Simulation summary

Q: What does r²SCAN0 give for HgSr$_2$O$_3$ (R$\bar{3}$m)?
A: The calculated direct band gap is 4.819 eV.